Computed values

formula	space group	functional	net magnetic moment μ [Bohr magnetons per atom]
ordered Cd0.5Zn1.5I3	P21/m	r²SCAN+rVV10	0.00
Sr8Bi8O19	P21/m	r²SCANh	0.00
Sr2Sn	P-62m	r²SCAN+rVV10	0.00
CdIn35Bi35O	Pm	r²SCAN+rVV10	0.00